Calculated properties

r²SCAN run on Ir₃PtAl₄ in Pmmm, #47 (remark: doubtful: the k-mesh, or the interpolation on it, may be too coarse) finished: lattice constant a = 3.269 Å, lattice constant b = 4.093 Å, lattice constant c = 8.189 Å
GGA-PBEsol run on Y2PdAg in P4/mmm, neutral Pd-on-Y antisite, 32-atom cell finished: density of states within about 0.4 eV of the Fermi level = 0.678 states/eV per atom
r²SCAN run on Mg₂CuInS₄(1 0 0) in I4̄2m, #121, 8.4 Å film finished: surface energy = 1.24 J/m²
PBEsol+DMFT run on Nb₆CuAs₂ in P6̄2m, #189 finished: largest lasting moment of a d shell in the paramagnet = 0.164 μB, largest instantaneous moment of a d shell = 1.748 μB, mass enhancement of the quasiparticles = 1.129
GGA-PBEsol run on Gd4PdGa12 in Im-3m (remark: doubtful) finished: spin polarisation near the Fermi level = -35.80 %
GGA-PBEsol run on LaYIn₆ in P4/mmm, #123, Tl replacing In (next to 8 In, 2 La and 2 Y), 1 in 24 finished: density of states within about 0.4 eV of the Fermi level = 0.458 states/eV per atom
PET-OMat-S (machine-learned potential) run on Mg₂YPd in Cmcm, #63 finished: volume = 22.2 Å³ per atom
PET-MAD-S 1.6 (machine-learned potential) run on ordered CdS₀.₇₅Te₀.₂₅ in Cm, #8 finished: formation energy = -0.73 eV per atom
SevenNet-l3i5+D3(BJ) (machine-learned potential) run on Cs₃IrH₆ in Fm3̄m, #225 (remark: without LO-TO splitting) finished: highest zone-center phonon = 1914 cm⁻¹
LDA run on Mg₄CuGa(0 0 1) in C2/c, #15, 4.8 Å film finished: work function = 3.16 eV
mBEEF run on Ba₆Mg₆As₅PH₆ in P31m, #157 finished: volume = 22.7 Å³ per atom
r2SCAN+D3(BJ)+SOC run on YIrSi3 in I4mm, As substituting for Si (5-fold site), 1 in 15 finished: density of states within about 0.4 eV of the Fermi level = 0.273 states/eV per atom
GGA-PBEsol run on CuZrP₂ in P4/nmm, #129, Au replacing Cu, 1 in 8 finished: substitution energy = 0.94 eV
HSEsol run on Mg3HfTi2N6 in C2/m, (010) surface, 13.8 Å film finished: theoretical smallest direct gap = 1.677 eV
HSE06 run on Ba₅CaSi₁₂ in Cm, #8, close pair finished: density of states within about 0.4 eV of the Fermi level = 0.417 states/eV per atom
GGA-PBEsol run on L12 VPd₃ (remark: doubtful: the average over energy may be far from the value at the Fermi level itself, and can even change the other way) finished: density of states within about 0.4 eV of the Fermi level = 1.008 states/eV per atom, spin polarisation near the Fermi level = 75.53 %
GGA-PBEsol run on TaV₂ Laves phase in Fd3̄m, #227 finished: density of states within about 0.4 eV of the Fermi level = 1.321 states/eV per atom
WC run on MgSc₄PtCu₂ in R3̄m, #166 (remark: doubtful: it includes the strain energy of another functional's geometry) finished: formation energy = -0.45 eV per atom
rSCAN run on GeO2 in Cc (remark: doubtful: it includes the strain energy of another functional's geometry) finished: formation energy = -1.72 eV per atom; vs measured: GeO2 (phase not stated): formation enthalpy = -580 kJ/mol (298 K)
PBE0 run on AgCuInGaSe₄ in I4̄, #82, Tl replacing In, 1 in 4 finished: theoretical widest gap near the Fermi level = 1.326 eV, theoretical gap between filled and empty levels = 1.326 eV
r²SCAN run on MgCd2STe2 in Cm, (010) surface, 4.4 Å film finished: surface energy = 0.28 J/m²
LDA run on kesterite CZTSe in I4̄, #82, Pd replacing Sn, 1 in 4 (remark: doubtful: it includes the strain energy of another functional's geometry) finished: substitution energy = 1.44 eV
HSE06 run on HfOsAs(101̄0) in P6̄2m, #189, 22.5 Å film finished: work function = 3.91 eV
r²SCAN run on Hf₂NiGe₂(0 0 1) in C2/m, #12, 8.5 Å film finished: density of states within about 0.2 eV of the Fermi level = 0.921 states/eV per atom